compound, symmetry, case, functional, remark, formation energy [eV]
Al₈AsP₇, Amm2, "neutral As self-interstitial (Asᵢ), 32-site supercell, all Δμ = 0 relative to the elemental phases", r²SCAN+D3(BJ), doubtful, 4.12
Cl₆KNaSn₂, R3, "neutral Sn monovacancy (V_Sn) (3-fold site), 30-site supercell, all Δμ = 0 relative to the elemental phases", GGA-PBEsol, -, 1.32
Pd2Au5Zn, Pbam, "neutral Au-on-Pd antisite, 32-atom cell, from the pure elements", r²SCAN, -, 0.49
CdZn5S5Se, Cm, "neutral Zn vacancy (site 4 of 5), 36-atom cell, from the pure elements", WC, doubtful: it includes the strain energy of another functional's geometry, 4.08
AlCuTi₂, Pmmm, "neutral Ti on the Cu site (Ti_Cu), 32-site supercell, all Δμ = 0 relative to the elemental phases", AM05, doubtful: it includes the strain energy of another functional's geometry, 0.42
HgZnC4N4S4, P1, "neutral N vacancy, 28-atom cell, from the pure elements", GGA-PBEsol, doubtful: it relaxed to a cell whose proportions differ from the given one's by over 8%, 2.77
Ag3TeS3, P21/m, "neutral Te-on-Ag antisite (5-fold site), 28-atom cell, from the pure elements", mBEEF, doubtful: it includes the strain energy of another functional's geometry, 1.02
Co₂Cu₅Ni, Pmm2, "neutral Cu monovacancy (V_Cu) (site 1 of 5), 32-site supercell, all Δμ = 0 relative to the elemental phases", MACE-MPA-0 (machine-learned potential), -, 1.05
CrCu₄Se₄, I4̄2m, "neutral Cu on the Cr site (Cu_Cr), 36-site supercell, all Δμ = 0 relative to the elemental phases", GGA-PBEsol, -, 0.46
Sc3Co2Zn3, P-62m, "neutral Zn interstitial, 24-atom cell, from the pure elements", r²SCAN+rVV10, -, -0.12
TaRu3B, Pm-3m, "neutral Ta-on-Ru antisite, 35-atom cell, from the pure elements", PET-OMAD-S (machine-learned potential), -, 1.30
As₂Ga₆PSb₃, Cm, "neutral P on the Ga site (P_Ga) (next to 2 As and 2 Sb), 36-site supercell, all Δμ = 0 relative to the elemental phases", optB88-vdW, doubtful: it includes the strain energy of another functional's geometry, 1.91
Yb2Sn, P63/mmc, "neutral Sn-on-Yb antisite (11-fold site), 36-atom cell, Sn-rich", GGA-PBEsol, -, -0.30
SrGd2Al2O7, I4/mmm, "neutral O vacancy (site 2 of 3), 48-atom cell, from the pure elements", GGA-PBEsol, -, 6.14
Ge₂O₃, -, "neutral Ge monovacancy (V_Ge) (3-fold site) in a sheet, 30-atom cell, Ge-rich growth conditions", HSE, -, 3.36
Ga₂GeO₈Sc₂, C2/m, "neutral Sc on the Ga site (Sc_Ga), 26-site supercell, all Δμ = 0 relative to the elemental phases", r²SCAN, -, -4.18